DFT results

1. ordered Mg0.8Zn0.2Se [P2_1, monoclinic], temperature: 900, bands: hse06, carriers: electrons, doping: 19: phonons at Γ and the response to a field (r2SCAN+rVV10) static dielectric constant ε_s (AMSET input) 7.1, ħω_po 39 meV